compound  symmetry  method  result  experiment
wurtzite MgSe  -  r2SCAN  electronic part of the relative permittivity (ε_el) 4.23; lowest zone-center optical phonon frequency 60 cm-1; highest Γ-point phonon frequency including LO–TO splitting 343 cm-1; mean polar phonon frequency 270 cm-1  MgSe (rock-salt, Fm-3m): electronic permittivity 5.95
Bi2ClCsF6  No. 166  r²SCAN+rVV10  ΔH_f -2.5 eV/atom  -
Li2Mo2O7  No. 12  r2SCAN  ΔH_f -2.2 eV/atom  -
Hg3Tl4  I-43d  PBEsol  fully quasi-harmonic average linear thermal expansivity at room temperature using the PBEsol functional 49.5 10⁻⁶/K; magnitude ratio of negative to positive mode contributions to the CTE at room temperature (PBEsol) 0.0 %; adiabatic dT/dP at room temperature (DFT-PBEsol) 19.7 K/GPa  -
Li6UO6  R-3m  r2SCAN  static k value 7  -
BCa3N4  No. 123  PBEsol  net spin moment 0.0 μB per atom  -
β-O3Te  -  DD-r²SCANH with spin-orbit coupling  DD-r2SCANH minimum direct gap minus fundamental gap 0.01 eV  -
BaBi2  No. 227  r2SCAN  hyperbolic bandwidth 0.00 eV; C* (CIE L*C*h) 7; L* value 81; CIELAB red–green component 2; yellowness (b*) 7; smallest eigenvalue of the plasma frequency tensor 5.99 eV  -
AuO6Pd2Zn  No. 65  r2SCAN  net spin moment 0.0 μB per atom  -
AuNaSi  No. 187  r2SCAN  ΔH_f -0.2 eV/atom  -
CoLiSe2  No. 164  r2SCAN  net spin moment 0.0 μB per atom  -
Li2MgSiS4  Pnma  r2SCAN  ΔH_f -1.2 eV/atom  -